Within DFT (LDA), Y6Cu6Te2Se [P-62m] (remark: doubtful: it includes the strain energy of another functional's geometry) is found to have a mixing energy relative to Y2Cu2Te and Y2Cu2Se in the P-6m2 structure of 7.268 meV/atom.
Y6Cu6TeSe2 [No. 189] was studied in DFT (LDA) (remark: doubtful: it includes the strain energy of another functional's geometry), where its mixing energy relative to Y2Cu2Te and Y2Cu2Se in the P-6m2 structure equals 5.764 meV/atom.